DFT results

WC run on ordered Ti0.5Zr0.5SiO4 (I-4m2, No. 119) (remark: doubtful: it includes the strain energy of another functional's geometry) finished: ΔHf = -3.12 eV per atom
PBE+D3(BJ) run on ordered Mo0.5W0.5SSe (P-6m2, No. 187) finished: ΔHf = -0.81 eV per atom
SevenNet-0 (machine-learned potential) run on Mg6Se5Te (P3m1, No. 156) finished: ΔHf = -1.18 eV per atom
PET-MAD-S 1.6 (machine-learned potential) run on ordered Pt2Ge0.5Si0.5 (P-6m2, No. 187) (remark: doubtful: it relaxed to a cell whose proportions differ from the given one's by over 8%) finished: ΔHf = -0.36 eV per atom